{"compound": "product complex of the gas-phase reaction CoCp2 + SiCl(OSiH3)3 → CoCpCl + Si(OSiH3)3(cyclo[CHCHCHCHCH])", "system": "doublet; second reactant: a molecular model of a chloride; surface modeled: silica", "method": "ωB97X-D3(BJ)", "separation of the silicon and carbon atoms between which the reaction forms a bond [Å]": 1.88, "Mayer bond index of the Si-C bond that the reaction creates": 0.96}